Simulation summary

| Compound | Symmetry | Method | Result |
|---|---|---|---|
| Mn2Pd4InSb | R-3m | r²SCAN | shear modulus 29 GPa; Young's modulus 82 GPa |
| Fe2Ga3Si | Fd-3m | r²SCAN | net moment 0.00 μB per atom |
| RbAgPS3(0 1 1) slab | P-1 | r²SCAN | surface energy 0.14 J/m² |
| Lu4Hf3O12(1 -2 0) slab | P-1 | r²SCAN | surface energy 1.20 J/m² |